formula & space group & theory & result \\
\hline
Y3Mg2Pt3In & Amm2 & r2SCAN meta-GGA & ⟨V_Bader⟩(Y) 16.0 Å^3; ⟨V_Bader⟩(Mg) 6.9 Å^3; ⟨V_Bader⟩(Pt) 36.0 Å^3; ⟨V_Bader⟩(In) 22.9 Å^3 \\
Ir2AuGa2 & P4/mbm & r2SCAN meta-GGA & plasma frequency 4.84 eV; √⟨v_F²⟩ 5.71 ×10⁵ m/s; ρ·λ 12.9 ×10⁻¹⁶ Ω m²; minimum unscreened plasma frequency 4.60 eV; largest principal plasma frequency 5.29 eV; ρ_0λ along the best axis 10.4 ×10⁻¹⁶ Ω m² \\
Fe5AlSi4 & P4/mmm & r2SCAN meta-GGA & average net Bader charge per Fe atom -0.84 e; average net Bader charge per Al atom 2.09 e; average net Bader charge per Si atom 0.53 e \\
C3H8CuN2O4 & P2_1/c & r2SCAN+rVV10 & principal component of the electric field gradient at the copper site -7.06 ×10²¹ V/m²; (V_xx − V_yy)/V_zz at the Cu site 0.60; absolute value of the nuclear quadrupole coupling constant of copper 37.6 MHz; highest Cu NQR frequency 19.9 MHz \\